Calculated properties

r²SCAN+rVV10 predicts that the reaction Si-O + H2 → Si-H + H-O of one molecule with one Si-O bond in La₂Si₂O₇ with an amorphous structure (at one 1.64 Å bond picked for a low product, with the attacked Si bonded to 4 O, and the leaving O to 1 Si and 2 La at angles of 96° and 108° to the bond, with the molecule beside it, before it reacts) (remark: a learned potential made the glass; other bonds change too) has a distance from the attacked Si to the leaving O of 1.64 Å, a distance from the attacked Si to the molecule's attacking H of 4.45 Å, a distance from the molecule's attacking H to the transferred H of 0.75 Å and a distance from the leaving O to the transferred H of 5.19 Å.
r²SCAN+rVV10 predicts that the reaction Si-OH + HBr → Si-Br + H2O of one molecule with one Si-OH bond in amorphous SiO₂ containing one OH for every six silicon atoms (simulated as Si₃₆O₇₅H₆) (at one 1.62 Å bond picked for a low transition state, with the attacked Si bonded to 4 O, and the leaving O to 1 H and 1 Si at an angle of 124° to the bond, with the molecule beside it, before it reacts) (remark: the glass is a bond-switching model) has a distance from the attacked Si to the leaving O of 1.62 Å, a distance from the attacked Si to the molecule's Br of 4.28 Å, a distance from the molecule's Br to the transferred H of 1.43 Å and a distance from the leaving O to the transferred H of 2.93 Å.
r²SCAN+rVV10 gives the reaction Si-O + HCl → Si-Cl + H-O of one molecule with one Si-O bond in compacted amorphous SiO₂ (at one 1.63 Å bond picked as typical, with the attacked Si bonded to 4 O, and the leaving O to 2 Si at an angle of 124° to the bond, with the molecule beside it, before it reacts) (remark: the glass is a bond-switching model) a distance from the attacked Si to the leaving O of 1.62 Å, a distance from the attacked Si to the molecule's Cl of 3.36 Å, a distance from the molecule's Cl to the transferred H of 1.30 Å and a distance from the leaving O to the transferred H of 3.01 Å.
r²SCAN+rVV10 predicts that the reaction Si-O + H2 → Si-H + H-O of one molecule with one Si-O bond in MgSiO₃ with an amorphous structure (at one 1.68 Å bond picked as typical, with the attacked Si bonded to 4 O, and the leaving O to 2 Si and 1 Mg at angles of 90° and 154° to the bond, with the molecule beside it, before it reacts) (remark: a learned potential made the glass) has a distance from the attacked Si to the leaving O of 1.68 Å, a distance from the attacked Si to the molecule's attacking H of 3.50 Å, a distance from the molecule's attacking H to the transferred H of 0.75 Å and a distance from the leaving O to the transferred H of 3.85 Å.
r²SCAN+rVV10 gives the reaction Si-O + HCl → Si-Cl + H-O of one molecule with one Si-O bond in amorphous SiOCN with 11% H (modelled as Si40O40N18C10H14) (at one 1.6 Å bond picked as typical, with the attacked Si bonded to 4 O, and the leaving O to 2 Si at an angle of 142° to the bond, with the molecule beside it, before it reacts) (remark: the glass is a bond-switching model) a distance from the attacked Si to the leaving O of 1.62 Å, a distance from the attacked Si to the molecule's Cl of 4.09 Å, a distance from the molecule's Cl to the transferred H of 1.30 Å and a distance from the leaving O to the transferred H of 1.75 Å.
r²SCAN+rVV10 predicts that the reaction Si-O + NH3 → Si-NH2 + H-O of one molecule with one Si-O bond in Y₂Si₂O₇ with an amorphous structure (at one 1.61 Å bond picked for a low transition state, with the attacked Si bonded to 4 O, and the leaving O to 1 Si and 2 Y at angles of 120° and 130° to the bond, with the molecule beside it, before it reacts) (remark: a learned potential made the glass; other bonds change too) has a distance from the attacked Si to the leaving O of 1.61 Å, a distance from the attacked Si to the molecule's N of 3.01 Å, a distance from the molecule's N to the transferred H of 1.02 Å and a distance from the leaving O to the transferred H of 1.99 Å.